Simulation summary

* 4H-SiC in P6₃mc, No. 186, N–P defect pair (Nᵢ–P_{Si}), 4H polytype, charge +1, spin 1/2, on the quasi-cubic site of Si, about C1 symmetry: r2SCAN on HSE06 geometries combined contribution of all carbon atoms to the net spin magnetisation 0.82 electrons, combined contribution of all nitrogen atoms to the net spin magnetisation 0.07 electrons, combined contribution of all phosphorus atoms to the net spin magnetisation 0.01 electrons, combined contribution of all silicon atoms to the net spin magnetisation 0.10 electrons